{"compound": "NbCl5 adsorbed at the bare (100) facet of TiN", "system": "coverage 0.86 per nm², intact", "method": "r2SCAN+rVV10", "shortest bond length between an Cl atom of the adsorbate and an Ti atom of the surface [Å]": 2.44, "shortest bond length between an Nb atom of the adsorbate and an N atom of the surface [Å]": 2.18, "largest change in Nb–Cl bond distance upon adsorption [Å]": 0.211}